DFT results

hydrogen interstitial (H_i) in amorphous In-Ga oxide with In:Ga = 3:1, charge state +1, H forms a hydroxyl on an O with three In neighbours (2.24, 2.40, 2.47 Å), nearest other O 1.97 Å from H; r²SCAN (remark: a learned potential made the glass; this method's wavenumbers just missed their lab check); harmonic wavenumber of the O–H stretching mode 3492 cm-1; O–H bond distance 0.977 angstrom; H Bader charge 0.56 e
hydrogen interstitial (H_i) in amorphous Ga-Zn oxide with Ga:Zn = 2:1, charge state -1, H forms a hydroxyl on an O with three Zn neighbours (1.95, 2.04, 2.08 Å), nearest other O 1.71 Å from H; r²SCAN (remark: a learned potential made the glass; this method's wavenumbers just missed their lab check); harmonic wavenumber of the O–H stretching mode 3133 cm-1; O–H bond distance 0.995 angstrom; H Bader charge 0.63 e